Relaxed structures from a DFT study of these cases:
- P on Si's site with added H near the interface of Si3N4 on Si(001)
- P on Si's site near the interface of Si3N4 on Si(001)

They can include metastable forms and reference structures, such as a clean host or a free molecule. Learned potentials proposed many of the starting structures, and made any amorphous part.

A periodic cell (H19N72PSi162, charge +2), relaxed in r2SCAN:
254
Lattice="11.5491 0 0 0 11.5491 0 0.5542 0.4135 28.1478" pbc="T T T"
N 6.852 3.525 0.024
N 11.392 5.027 0.081
Si 6.566 8.948 0.071
N 6.554 10.637 0.13
H 0.102 5.987 0.273
N 4.034 3.939 0.466
N 4.155 0.22 0.577
Si 9.714 0.45 0.817
Si 9.922 4.547 0.98
Si 9.717 8.455 0.99
Si 2.475 3.467 1.151
Si 5.638 3.798 1.217
Si 2.547 11.521 1.247
Si 2.807 7.727 1.328
Si 5.643 11.415 1.423
Si 5.202 7.828 1.554
Si 9.966 2.367 2.225
Si 2.118 5.667 2.345
Si 9.762 6.378 2.379
Si 5.881 5.804 2.513
Si 9.624 10.199 2.493
Si 5.988 1.919 2.582
Si 2.158 9.637 2.581
Si 2.263 1.809 2.709
Si 5.71 9.675 2.936
Si 8.032 2.163 3.727
Si 0.178 6.054 3.703
Si 0.198 2.149 3.794
Si 7.866 6.048 3.775
Si 0.094 9.883 3.772
Si 3.959 5.771 3.888
Si 7.817 9.847 3.96
Si 4.141 1.932 4.059
Si 3.833 9.733 4.225
Si 0.176 4.111 5.113
Si 7.922 4.079 5.119
Si 0.158 7.925 5.143
Si 0.158 0.224 5.196
Si 7.886 0.271 5.226
Si 7.845 7.884 5.244
Si 4.04 3.929 5.304
Si 3.942 7.697 5.32
Si 3.998 0.122 5.494
Si 9.819 4.062 6.517
Si 9.801 0.181 6.599
Si 2.056 4.034 6.564
Si 6.013 4.034 6.561
Si 2.012 7.845 6.612
Si 5.923 7.837 6.6
Si 9.8 7.859 6.554
Si 2.005 0.203 6.687
Si 6.006 0.188 6.683
Si 9.803 2.153 7.911
Si 9.8 5.951 7.938
Si 9.796 9.77 7.947
Si 5.969 2.149 7.976
Si 2.03 2.155 7.982
Si 2.045 5.933 7.961
Si 5.961 5.932 7.962
Si 2.058 9.768 7.97
Si 5.964 9.757 7.969
Si 3.999 2.158 9.287
Si 7.902 2.152 9.31
Si 11.676 2.154 9.341
Si 11.699 5.934 9.334
Si 4.001 5.959 9.285
Si 7.877 5.951 9.32
Si 7.875 9.743 9.335
Si 11.707 9.747 9.344
Si 4.011 9.776 9.297
Si 4.009 0.187 10.583
Si 7.883 0.187 10.595
Si 11.704 0.179 10.614
Si 3.991 4.07 10.675
Si 7.872 4.061 10.716
Si 11.701 4.062 10.735
Si 7.861 7.83 10.741
Si 11.714 7.821 10.737
Si 4.008 7.852 10.692
Si 2.094 0.208 11.938
Si 5.94 0.229 11.91
Si 5.904 4.079 12.04
Si 9.791 11.676 11.957
Si 2.099 4.085 12.082
Si 9.789 4.07 12.092
Si 2.108 7.832 12.105
Si 5.905 7.84 12.101
Si 9.788 7.793 12.104
Si 2.134 2.105 13.331
Si 5.872 2.118 13.314
Si 9.79 2.052 13.267
Si 2.061 9.86 13.306
Si 5.973 9.89 13.276
Si 9.782 9.771 13.35
Si 5.882 5.913 13.544
Si 2.134 5.935 13.583
Si 9.786 5.925 13.582
Si 7.842 2.021 14.534
Si 11.726 2.037 14.584
Si 4.023 10.016 14.555
Si 7.856 9.746 14.681
Si 11.709 9.769 14.702
Si 3.998 2.21 14.781
Si 7.802 5.853 14.914
Si 11.753 5.933 14.957
Si 4.026 5.924 15.083
Si 4.155 8.206 15.94
Si 7.831 11.723 15.934
Si 11.582 11.724 16
Si 3.991 0.289 16.107
Si 7.855 3.751 16.068
Si 11.694 3.811 16.075
Si 7.766 7.872 16.143
Si 11.818 7.971 16.23
Si 4.013 3.825 16.555
H 9.612 9.8 17.15
Si 9.663 0.714 17.332
Si 9.785 3.183 17.277
Si 9.73 8.308 17.305
Si 2.364 8.629 17.311
P 1.925 11.785 17.318
Si 6.004 11.703 17.418
Si 5.912 8.533 17.468
Si 6.175 3.228 17.643
Si 1.819 3.377 17.663
N 6.035 10.136 18.203
N 2.097 10.307 18.168
N 1.591 1.58 18.402
N 6.269 1.555 18.461
N 2.789 7.455 18.526
N 5.673 7.382 18.746
H 6.395 6.666 18.796
N 9.804 4.031 18.858
N 6.651 4.343 18.943
N 1.349 4.525 18.928
H 11.602 7.211 18.879
H 6.746 10.099 18.944
N 4.025 5.111 19.427
Si 4.197 6.843 19.406
N 11.133 9.889 19.413
Si 9.918 11.153 19.437
Si 1.375 7.345 19.515
Si 9.807 8.697 19.613
Si 8.229 4.079 19.668
Si 11.323 4.273 19.737
Si 1.232 10.111 19.691
Si 0.72 1.395 19.982
N 8.76 10.069 20.138
Si 6.427 1.691 20.218
Si 5.375 4.307 20.188
H 2.663 11.821 20.177
Si 2.483 4.909 20.256
N 10.715 0.768 20.371
N 1.692 8.769 20.508
N 7.835 2.621 20.598
N 0.488 2.923 20.606
N 5.109 2.706 20.701
N 1.781 11.59 20.654
H 10.126 1.506 20.764
N 1.745 6.352 20.8
N 9.303 7.752 20.985
H 6.145 8.672 21.035
H 3.977 10.115 20.971
N 8.407 5.046 21.087
N 4.159 7.183 21.18
N 10.967 5.065 21.262
N 6.01 0.563 21.507
Si 2.582 7.728 21.531
H 6.535 5.787 21.613
Si 8.366 9.202 21.622
N 5.785 5.107 21.661
Si 9.606 6.148 21.694
N 6.64 9.216 21.741
N 3.092 4.377 21.798
N 4.025 10.392 21.949
Si 11.259 3.485 22.028
Si 8.317 3.58 21.986
Si 4.929 1.808 22.174
Si 4.296 5.711 22.218
N 9.801 2.744 22.349
Si 5.751 10.576 22.317
N 3.2 1.569 22.372
Si 2.755 11.468 22.403
H 11.587 8.816 22.566
Si 2.522 3.118 22.839
H 11.02 11.568 22.819
N 11.305 7.97 23.047
N 2.4 8.097 23.109
N 0.837 3.018 23.185
N 8.975 9.527 23.242
N 9.304 6.406 23.422
N 8.02 3.797 23.69
N 5.46 2.034 23.826
N 10.899 11.501 23.827
N 8.236 0.935 23.855
Si 9.123 2.4 23.893
N 4.223 5.949 23.914
Si 1.101 7.423 23.933
Si 9.823 8.071 23.855
N 2.1 10.829 23.858
N 6.074 10.82 24.019
N 1.366 5.781 24.07
H 4.463 7.921 24.23
Si 9.23 11.068 24.198
N 3.093 3.529 24.371
Si 2.681 9.212 24.361
Si 6.608 0.881 24.467
H 0.611 5.274 24.531
Si 8.398 5.313 24.486
N 4.32 8.812 24.697
Si 12.004 2.748 24.827
Si 2.831 5.207 24.751
Si 0.782 11.544 24.818
N 7.051 6.292 24.882
N 10.3 2.512 25.049
Si 5.501 5.642 25.024
Si 4.475 2.796 25.084
N 1.404 8.418 25.335
Si 5.577 9.758 25.307
N 1.302 1.487 25.531
N 10.101 8.39 25.569
N 5.241 4.142 25.793
N 11.96 4.091 25.881
N 8.809 10.829 25.864
N 9.117 4.864 26.009
N 6.585 1.012 26.2
Si 10.321 3.714 26.245
N 11.888 10.702 26.173
N 3.929 1.725 26.313
N 6.988 8.834 26.282
Si 11.666 9.023 26.29
Si 6.778 7.071 26.448
Si 8.819 9.217 26.372
N 2.815 5.344 26.483
N 4.744 10.58 26.515
N 5.198 6.521 26.566
Si 5.041 0.63 27.01
Si 2.311 1.716 26.953
H 4.072 10.024 27.03
Si 8.008 11.935 27.049
Si 4.443 5.069 27.078
Si 1.417 4.577 27.157
H 10.296 3.233 27.622
Si 8.586 5.069 27.683
N 7.805 6.575 27.683
N 9.051 1.325 27.9
N 2.059 3.184 27.933
Si 12.002 11.067 27.856
H 2.987 8.328 28.043
N 11.609 9.231 28.049
N 2.04 11.882 27.999
H 7.745 2.971 28.123
H 8.387 7.301 28.088
N 8.844 8.997 28.077

A periodic cell (H19N72PSi162, charge +2), relaxed in r2SCAN:
254
Lattice="11.5491 0 0 0 11.5491 0 0.5542 0.4135 28.1478" pbc="T T T"
N 6.859 3.526 0.03
N 11.401 5.029 0.089
Si 6.568 8.948 0.064
N 6.56 10.637 0.13
H 0.108 5.991 0.275
N 4.04 3.94 0.469
N 4.161 0.219 0.577
Si 9.718 0.456 0.81
Si 9.927 4.551 0.982
Si 9.722 8.462 0.985
Si 2.482 3.465 1.152
Si 5.643 3.798 1.219
Si 2.553 11.52 1.246
Si 2.811 7.726 1.329
Si 5.647 11.414 1.422
Si 5.207 7.83 1.552
Si 9.969 2.369 2.224
Si 2.123 5.666 2.346
Si 9.767 6.384 2.379
Si 5.885 5.806 2.513
Si 9.629 10.205 2.49
Si 5.992 1.918 2.583
Si 2.161 9.637 2.581
Si 2.268 1.808 2.71
Si 5.714 9.675 2.936
Si 8.035 2.164 3.727
Si 0.181 6.055 3.703
Si 0.2 2.149 3.793
Si 7.871 6.051 3.775
Si 0.096 9.884 3.771
Si 3.963 5.772 3.889
Si 7.821 9.848 3.957
Si 4.145 1.932 4.06
Si 3.836 9.733 4.225
Si 0.177 4.111 5.112
Si 7.924 4.08 5.118
Si 0.16 7.925 5.142
Si 0.159 0.224 5.195
Si 7.888 0.272 5.226
Si 7.848 7.886 5.244
Si 4.042 3.929 5.304
Si 3.945 7.697 5.321
Si 4 0.122 5.495
Si 9.82 4.062 6.517
Si 9.803 0.181 6.599
Si 2.056 4.034 6.562
Si 6.015 4.034 6.562
Si 2.013 7.846 6.612
Si 5.926 7.837 6.601
Si 9.802 7.859 6.554
Si 2.006 0.203 6.686
Si 6.008 0.187 6.684
Si 9.802 2.153 7.912
Si 9.8 5.951 7.939
Si 9.796 9.77 7.949
Si 5.969 2.149 7.977
Si 2.028 2.155 7.98
Si 2.044 5.933 7.958
Si 5.962 5.932 7.963
Si 2.058 9.768 7.969
Si 5.965 9.757 7.971
Si 3.996 2.156 9.285
Si 7.901 2.152 9.312
Si 11.675 2.154 9.341
Si 7.878 5.95 9.323
Si 11.699 5.933 9.334
Si 3.998 5.958 9.281
Si 7.875 9.742 9.337
Si 11.707 9.747 9.345
Si 4.009 9.775 9.296
Si 4.005 0.186 10.582
Si 7.88 0.187 10.597
Si 11.703 0.178 10.614
Si 3.985 4.069 10.671
Si 7.87 4.06 10.72
Si 11.7 4.061 10.736
Si 7.861 7.828 10.745
Si 11.713 7.82 10.739
Si 4.004 7.85 10.689
Si 2.091 0.208 11.94
Si 5.934 0.229 11.909
Si 5.895 4.078 12.036
Si 9.789 11.676 11.958
Si 2.096 4.084 12.083
Si 9.79 4.066 12.097
Si 2.106 7.83 12.107
Si 5.898 7.835 12.098
Si 9.79 7.79 12.108
Si 9.79 2.049 13.274
Si 2.135 2.104 13.334
Si 5.862 2.12 13.311
Si 2.059 9.858 13.308
Si 5.958 9.886 13.269
Si 9.781 9.771 13.351
Si 5.867 5.909 13.541
Si 2.133 5.933 13.587
Si 9.787 5.922 13.588
Si 7.832 2.025 14.526
Si 11.73 2.038 14.589
Si 4.016 10.02 14.562
Si 7.844 9.744 14.665
Si 11.707 9.773 14.707
Si 3.995 2.212 14.789
Si 7.79 5.837 14.901
Si 11.755 5.917 14.967
Si 4.017 5.917 15.095
Si 4.133 8.207 15.943
Si 7.805 11.718 15.913
Si 11.614 11.728 16.014
Si 3.989 0.292 16.117
Si 7.848 3.748 16.072
Si 11.711 3.799 16.096
Si 7.715 7.861 16.114
Si 11.823 7.967 16.23
Si 4.007 3.818 16.573
H 9.568 9.756 17.158
Si 9.642 0.73 17.273
Si 9.784 3.192 17.274
Si 9.684 8.254 17.261
Si 2.373 8.658 17.351
Si 5.998 11.708 17.422
P 1.954 11.798 17.373
Si 5.889 8.533 17.471
Si 6.173 3.228 17.653
Si 1.825 3.34 17.701
H 11.359 9.779 18.209
N 6.017 10.135 18.201
N 2.124 10.318 18.225
N 1.613 1.571 18.442
N 6.274 1.555 18.464
N 2.78 7.472 18.549
N 5.667 7.382 18.748
H 6.367 6.643 18.762
N 9.809 4.012 18.864
N 6.656 4.345 18.948
N 1.352 4.505 18.944
H 11.592 7.197 18.864
H 6.66 10.091 18.996
N 11.18 9.945 19.201
N 4.025 5.116 19.429
Si 4.19 6.847 19.42
Si 9.865 11.21 19.372
Si 1.354 7.34 19.522
Si 9.733 8.651 19.583
Si 8.232 4.068 19.674
Si 11.333 4.233 19.754
Si 1.334 10.2 19.81
Si 0.773 1.34 20.066
Si 6.422 1.695 20.227
Si 5.377 4.316 20.197
N 8.842 10.063 20.166
N 10.679 0.802 20.279
Si 2.485 4.907 20.266
N 1.602 8.752 20.526
N 7.842 2.611 20.599
N 0.502 2.896 20.633
H 10.096 1.531 20.691
N 5.119 2.719 20.709
N 1.742 6.35 20.8
N 1.623 11.546 20.825
H 4.049 10.333 20.863
N 9.302 7.736 20.978
N 8.411 5.035 21.092
H 6.145 8.642 21.062
N 4.149 7.197 21.18
N 10.973 5.047 21.266
N 6.007 0.564 21.503
Si 2.571 7.742 21.53
H 6.537 5.807 21.615
Si 8.375 9.203 21.646
N 5.784 5.133 21.66
Si 9.617 6.125 21.7
N 6.651 9.236 21.717
N 3.098 4.39 21.808
N 4.01 10.402 21.882
Si 11.268 3.468 22.043
Si 8.323 3.567 21.992
Si 4.91 1.804 22.172
Si 4.292 5.724 22.224
Si 5.724 10.577 22.307
Si 2.694 11.482 22.279
N 3.194 1.585 22.362
N 9.805 2.734 22.358
H 11.597 8.829 22.603
Si 2.527 3.116 22.842
H 11.041 11.546 22.814
N 11.311 7.965 23.05
N 2.403 8.098 23.108
N 0.843 3.028 23.205
N 8.987 9.521 23.25
N 9.31 6.4 23.424
N 8.024 3.791 23.695
N 5.462 2.032 23.822
N 2.119 10.84 23.821
N 10.911 11.502 23.823
N 8.24 0.929 23.857
Si 9.128 2.394 23.902
N 4.227 5.958 23.921
Si 1.112 7.426 23.942
Si 9.834 8.061 23.866
N 6.071 10.817 24.007
N 1.371 5.784 24.08
H 4.448 7.911 24.248
Si 9.247 11.072 24.204
Si 2.683 9.243 24.336
N 3.101 3.534 24.374
Si 6.606 0.876 24.458
H 0.615 5.274 24.535
Si 8.401 5.307 24.489
N 4.319 8.822 24.68
Si 12.008 2.745 24.839
Si 2.837 5.207 24.755
Si 0.815 11.54 24.795
N 7.057 6.293 24.881
Si 5.506 5.643 25.025
N 10.303 2.507 25.06
Si 4.481 2.795 25.081
N 1.415 8.43 25.331
Si 5.575 9.76 25.299
N 1.313 1.486 25.533
N 10.11 8.387 25.574
N 5.248 4.142 25.794
N 11.962 4.089 25.892
N 8.822 10.829 25.868
N 9.12 4.863 26.013
N 6.59 1.004 26.194
N 11.905 10.708 26.161
N 3.938 1.729 26.317
Si 10.323 3.712 26.252
N 6.994 8.835 26.281
Si 11.679 9.032 26.285
Si 6.784 7.073 26.448
Si 8.827 9.217 26.373
N 2.821 5.344 26.489
N 4.752 10.577 26.517
N 5.204 6.523 26.567
Si 5.046 0.629 27.008
Si 2.319 1.717 26.951
H 4.058 10.03 27.01
Si 8.012 11.935 27.046
Si 4.45 5.068 27.078
Si 1.423 4.577 27.163
H 10.295 3.238 27.631
Si 8.59 5.071 27.686
N 7.808 6.576 27.685
Si 12.008 11.076 27.843
N 9.049 1.329 27.901
N 2.065 3.184 27.937
H 2.987 8.325 28.045
N 11.611 9.243 28.044
N 2.046 11.885 28
H 7.753 2.971 28.128
H 8.391 7.303 28.089
N 8.847 8.997 28.079

A periodic cell (H19N72PSi162, charge +1, net moment 1 μB), relaxed in r2SCAN:
254
Lattice="11.5491 0 0 0 11.5491 0 0.5542 0.4135 28.1478" pbc="T T T"
N 6.86 3.526 0.028
N 11.401 5.027 0.085
Si 6.567 8.947 0.058
N 6.56 10.636 0.127
H 0.111 5.988 0.275
N 4.04 3.941 0.465
N 4.161 0.218 0.574
Si 9.717 0.456 0.808
Si 9.927 4.551 0.979
Si 9.723 8.462 0.981
Si 2.482 3.466 1.148
Si 5.643 3.799 1.218
Si 2.552 11.522 1.243
Si 2.812 7.728 1.331
Si 5.648 11.414 1.419
Si 5.208 7.831 1.552
Si 9.968 2.369 2.224
Si 2.124 5.667 2.349
Si 9.768 6.384 2.378
Si 5.885 5.807 2.515
Si 9.63 10.203 2.49
Si 5.991 1.919 2.583
Si 2.163 9.64 2.582
Si 2.268 1.81 2.708
Si 5.716 9.676 2.935
Si 8.034 2.165 3.731
Si 0.181 6.056 3.706
Si 0.201 2.151 3.795
Si 7.872 6.051 3.778
Si 0.097 9.885 3.774
Si 3.965 5.773 3.893
Si 7.823 9.849 3.96
Si 4.144 1.934 4.062
Si 3.839 9.734 4.226
Si 0.177 4.112 5.117
Si 7.925 4.082 5.125
Si 0.161 7.926 5.148
Si 0.161 0.226 5.199
Si 7.889 0.272 5.231
Si 7.849 7.887 5.249
Si 4.043 3.93 5.31
Si 3.945 7.7 5.327
Si 4.001 0.124 5.498
Si 9.822 4.064 6.526
Si 9.804 0.184 6.606
Si 2.057 4.035 6.57
Si 6.016 4.035 6.57
Si 2.014 7.847 6.619
Si 5.926 7.838 6.609
Si 9.803 7.861 6.563
Si 2.007 0.204 6.692
Si 6.008 0.189 6.69
Si 9.804 2.155 7.922
Si 5.97 2.149 7.987
Si 2.03 2.155 7.989
Si 2.045 5.934 7.968
Si 5.963 5.934 7.974
Si 9.802 5.953 7.95
Si 2.058 9.769 7.978
Si 5.965 9.759 7.98
Si 9.798 9.774 7.957
Si 3.997 2.157 9.297
Si 7.903 2.154 9.324
Si 11.702 5.935 9.348
Si 3.998 5.958 9.295
Si 7.88 5.953 9.335
Si 7.877 9.745 9.346
Si 4.01 9.776 9.308
Si 11.678 2.155 9.354
Si 11.707 9.75 9.357
Si 4.005 0.188 10.595
Si 7.882 0.188 10.611
Si 11.705 0.181 10.63
Si 3.984 4.068 10.686
Si 7.873 4.062 10.734
Si 4.004 7.852 10.704
Si 11.703 4.061 10.752
Si 7.863 7.834 10.756
Si 11.718 7.824 10.753
Si 5.934 0.232 11.921
Si 2.093 0.209 11.958
Si 5.897 4.08 12.048
Si 9.79 11.679 11.974
Si 2.098 4.079 12.104
Si 9.793 4.064 12.113
Si 2.108 7.835 12.127
Si 5.901 7.843 12.111
Si 9.793 7.794 12.122
Si 9.795 2.047 13.299
Si 5.855 2.122 13.323
Si 2.059 9.863 13.333
Si 5.953 9.892 13.286
Si 2.136 2.099 13.359
Si 9.785 9.775 13.368
Si 5.866 5.916 13.545
Si 2.133 5.935 13.599
Si 9.792 5.923 13.598
Si 7.828 2.022 14.534
Si 11.728 2.018 14.618
Si 4.017 10.048 14.589
Si 7.843 9.753 14.672
Si 11.708 9.783 14.726
Si 3.999 2.203 14.805
Si 7.789 5.837 14.907
Si 11.757 5.912 14.982
Si 4.021 5.919 15.103
Si 4.135 8.214 15.939
Si 7.795 11.72 15.924
Si 7.846 3.746 16.077
Si 11.723 3.794 16.105
Si 7.713 7.866 16.112
Si 11.593 11.718 16.062
Si 3.996 0.314 16.162
Si 11.832 7.968 16.232
Si 4.001 3.804 16.581
H 9.563 9.75 17.175
Si 9.616 0.746 17.264
Si 9.785 3.18 17.264
Si 9.686 8.245 17.255
Si 2.375 8.66 17.345
Si 6 11.709 17.411
P 1.949 11.783 17.354
Si 5.887 8.537 17.466
Si 6.165 3.224 17.646
Si 1.839 3.331 17.694
H 11.36 9.786 18.199
N 6.02 10.135 18.201
N 2.13 10.305 18.222
N 1.616 1.566 18.431
N 6.271 1.555 18.462
N 2.78 7.468 18.546
H 6.36 6.632 18.74
N 5.67 7.381 18.745
N 9.81 4.012 18.856
N 6.653 4.344 18.946
N 1.359 4.502 18.943
H 11.585 7.182 18.866
H 6.695 10.092 18.969
N 11.178 9.944 19.194
N 4.028 5.119 19.431
Si 4.191 6.849 19.411
Si 9.859 11.21 19.351
Si 1.352 7.335 19.512
Si 9.736 8.65 19.575
Si 8.234 4.065 19.661
Si 11.337 4.231 19.738
Si 1.332 10.197 19.795
Si 0.767 1.334 20.038
Si 6.422 1.695 20.216
Si 5.381 4.318 20.192
N 8.841 10.058 20.162
N 10.675 0.792 20.275
Si 2.486 4.907 20.259
N 1.592 8.75 20.522
N 7.843 2.61 20.597
N 0.497 2.888 20.622
H 10.086 1.534 20.651
N 5.123 2.722 20.712
N 1.742 6.349 20.796
N 1.62 11.543 20.816
H 4.045 10.322 20.858
N 9.306 7.736 20.978
H 6.152 8.659 21.038
N 8.411 5.033 21.085
N 4.148 7.199 21.177
N 10.975 5.042 21.259
N 6.007 0.565 21.501
Si 2.567 7.741 21.519
H 6.532 5.814 21.607
Si 8.377 9.203 21.635
N 5.786 5.133 21.66
Si 9.617 6.121 21.689
N 6.651 9.233 21.717
N 3.096 4.391 21.806
N 4.009 10.402 21.876
Si 11.267 3.462 22.028
Si 8.321 3.567 21.982
Si 4.911 1.804 22.165
Si 4.29 5.726 22.215
Si 5.723 10.577 22.297
Si 2.689 11.483 22.261
N 3.194 1.584 22.359
N 9.803 2.736 22.358
H 11.596 8.815 22.574
Si 2.526 3.115 22.832
H 11.038 11.555 22.807
N 11.311 7.964 23.047
N 2.403 8.098 23.101
N 0.841 3.028 23.198
N 8.985 9.52 23.246
N 9.311 6.398 23.418
N 8.02 3.791 23.69
N 5.46 2.031 23.82
N 2.118 10.842 23.813
N 10.909 11.503 23.817
N 8.24 0.929 23.856
Si 9.126 2.396 23.895
N 4.225 5.957 23.916
Si 1.113 7.427 23.934
Si 9.832 8.06 23.855
N 6.07 10.817 24.002
N 1.371 5.786 24.078
H 4.445 7.913 24.24
Si 9.246 11.071 24.196
Si 2.682 9.245 24.324
N 3.098 3.532 24.369
Si 6.605 0.876 24.451
H 0.611 5.274 24.523
Si 8.401 5.306 24.48
Si 2.836 5.205 24.748
N 4.316 8.821 24.677
Si 12.007 2.745 24.831
Si 0.815 11.539 24.786
N 7.057 6.291 24.878
Si 5.505 5.641 25.018
N 10.301 2.506 25.056
Si 4.479 2.794 25.074
N 1.416 8.432 25.325
Si 5.573 9.761 25.291
N 1.311 1.486 25.529
N 10.11 8.386 25.568
N 5.247 4.141 25.789
N 11.961 4.088 25.888
N 8.823 10.828 25.864
N 9.119 4.863 26.008
N 6.589 1.001 26.19
Si 10.322 3.712 26.246
N 11.906 10.709 26.154
N 3.937 1.728 26.314
N 6.994 8.834 26.278
Si 11.678 9.032 26.276
Si 6.783 7.071 26.442
Si 8.828 9.216 26.368
N 2.821 5.342 26.484
N 4.753 10.575 26.514
N 5.204 6.521 26.563
Si 2.318 1.717 26.945
Si 5.046 0.628 27.003
H 4.056 10.029 27.003
Si 8.012 11.933 27.041
Si 4.45 5.067 27.072
Si 1.423 4.576 27.157
H 10.292 3.24 27.627
Si 8.59 5.071 27.681
N 7.807 6.575 27.681
Si 12.007 11.076 27.836
N 9.047 1.328 27.899
N 2.065 3.183 27.933
H 2.987 8.325 28.047
N 11.611 9.244 28.037
N 2.046 11.885 27.996
H 7.753 2.971 28.126
H 8.391 7.303 28.082
N 8.848 8.995 28.074
